Simulation summary

Calculations on La2MgGeO6 in R-3 with r2SCAN meta-GGA yield a percent change of axes for 1 percent of volume (a) of 0.33 and a percent change of axes for 1 percent of volume (c) of 0.33. Calculations on C36 ScFe2 in P63/mmc with r2SCAN meta-GGA yield a percent change of axes for 1 percent of volume (a) of 0.33 and a percent change of axes for 1 percent of volume (c) of 0.33. Calculations on ordered Mg0.2Hg0.8S in P3m1, trigonal with r²SCAN+rVV10 yield a percent change of axes for 1 percent of volume (a) of 0.34 and a percent change of axes for 1 percent of volume (c) of 0.31. Calculations on ordered Mg0.875Cd0.0625Zn0.0625O in P4/mmm, tetragonal with r2SCAN meta-GGA yield a percent change of axes for 1 percent of volume (a) of 0.33 and a percent change of axes for 1 percent of volume (c) of 0.34. Calculations on BaAl4S7 in Pmn21, orthorhombic with r2SCAN meta-GGA yield a percent change of axes for 1 percent of volume (a) of 0.39, a percent change of axes for 1 percent of volume (b) of 0.30 and a percent change of axes for 1 percent of volume (c) of 0.31. With r2SCAN meta-GGA, we obtain for h-yttrium indate a percent change of axes for 1 percent of volume (a) of 0.36 and a percent change of axes for 1 percent of volume (c) of 0.27. With r2SCAN meta-GGA, we obtain for alpha-Zr5Si4 a percent change of axes for 1 percent of volume (a) of 0.32 and a percent change of axes for 1 percent of volume (c) of 0.37. Calculations on Ba2IrO5 in Pnma, orthorhombic with r2SCAN meta-GGA yield a percent change of axes for 1 percent of volume (a) of 0.44, a percent change of axes for 1 percent of volume (b) of 0.24 and a percent change of axes for 1 percent of volume (c) of 0.32. With r²SCAN+rVV10, we obtain for 1T-zirconium(IV) sulfide in P-3m1, trigonal a percent change of axes for 1 percent of volume (a) of 0.13 and a percent change of axes for 1 percent of volume (c) of 0.74. Calculations on LaScGe in I4/mmm with r2SCAN meta-GGA yield a percent change of axes for 1 percent of volume (a) of 0.33 and a percent change of axes for 1 percent of volume (c) of 0.34. With r2SCAN meta-GGA, we obtain for BaAlF5 in P212121 a percent change of axes for 1 percent of volume (a) of 0.71, a percent change of axes for 1 percent of volume (b) of 0.07 and a percent change of axes for 1 percent of volume (c) of 0.22. Calculations on ZrNiGe in Pnma, orthorhombic with r2SCAN meta-GGA yield a percent change of axes for 1 percent of volume (a) of 0.37, a percent change of axes for 1 percent of volume (b) of 0.31 and a percent change of axes for 1 percent of volume (c) of 0.32. With r2SCAN meta-GGA, we obtain for diplatinum silicide in P-62m, hexagonal a percent change of axes for 1 percent of volume (a) of 0.24 and a percent change of axes for 1 percent of volume (c) of 0.52. With r2SCAN meta-GGA, we obtain for MgZnPdO4 in Imma, orthorhombic a percent change of axes for 1 percent of volume (a) of 0.40, a percent change of axes for 1 percent of volume (b) of 0.24 and a percent change of axes for 1 percent of volume (c) of 0.36. Calculations on Ca2MgO3 in P-3m1, trigonal with r2SCAN meta-GGA yield a percent change of axes for 1 percent of volume (a) of 0.35 and a percent change of axes for 1 percent of volume (c) of 0.31. With r2SCAN meta-GGA, we obtain for Zr6C3N2 in C2/m, monoclinic a percent change of axes for 1 percent of volume (a) of 0.33, a percent change of axes for 1 percent of volume (b) of 0.33 and a percent change of axes for 1 percent of volume (c) of 0.34.